At the DFT-PBEsol level, Y₂TeSe₃ [P4̄m2] shows a density of states within about 0.2 eV of the Fermi energy of 0.165 states/eV per atom, a shear modulus (VRH average) of 31.92 GPa, a polycrystalline Young's modulus (Hill) of 84.20 GPa, an elastic stiffness c11 of 116.6 GPa, an elastic stiffness c12 of 74.49 GPa and an elastic stiffness c13 of 42.63 GPa.
At the SOGGA11 level, ScSbSe [I4/mmm] (remark: doubtful: the k-mesh, or the interpolation on it, may be too coarse) shows a density of states within about 0.2 eV of the Fermi energy of 0.083 states/eV per atom.
At the SOGGA level, Cd2Sn2NAs3 [C2] shows a lowest optical-branch frequency at the BZ center (negative for an imaginary mode) of 43.26 cm-1.
At the LDA (VWN) level, Mo₃Cu [Immm] shows a density of states within about 0.2 eV of the Fermi energy of 0.798 states/eV per atom and an average Fermi velocity of 4.030 10⁵ m/s.
At the HSE12s level, Ti₃Cu₄Ga₂ [P6̄2m] shows an average volume per atom of 14.4 Å3/atom.
According to vdW-DF-cx, Al₄AsSb₃ [P3m1] has a harmonic mean of the directional hole effective masses of 0.217 m0.
At the DFT-PBEsol level, Ni₄NbWAl₆ [C2/m] (lattice parameters set to Ti₄NbWAl₆ values) (remark: doubtful: the average over energy may be far from the value at the Fermi level itself, and can even change the other way) shows a density of states within about 0.4 eV of the Fermi energy of 0.682 states/eV per atom.
At the r2SCAN+rVV10 level, Ni₃InAl₂ [P4/mmm] shows a density of states within about 0.2 eV of the Fermi energy of 0.354 states/eV per atom.
According to MACE-MPA-0 (machine-learned potential), CaMgAu2Ga [I-4m2] has an average volume per atom of 21.7 Å3/atom.
At the DD-RSH-CAM level, YSH [P63/mmc] (on the lattice of YSeH) shows a computed Eg of 3.27 eV.
At the DFT-PBEsol level, Ga₂Al₄Sb₃As₃ [Pmm2] shows a lowest optical-branch frequency at the BZ center (negative for an imaginary mode) of 43.94 cm-1.
According to SCAN+rVV10, tetragonal PbTiO3 [P4mm] (+4.5% biaxial strain in the (110) plane, other dimensions held) has a computed Eg of 2.13 eV.